Calculated properties

We ran HSE06 ΔSCF on r2SCAN+rVV10 geometries on a surface Hf atom (bonded to 5 O, and to N of the adsorbate; 1.1 Å below the adsorbate-free surface's top heavy atom) beside the adsorbed product of the step Hf(NMe2)3* → Hf(NMe2)2* + NMe2* (earlier: Hf(NMe2)4 dissociates at its bond to NMe2) on clean (-111) face of HfO2 in the monoclinic phase (coverage 0.76 × 10¹⁴ cm⁻²) (remark: its lab check passed, but had no case like this; the product may have lower forms; less sure for a transition metal in a compound) and found that its Hf 4f7/2 binding energy shift relative to the substrate peak is 0.00 eV.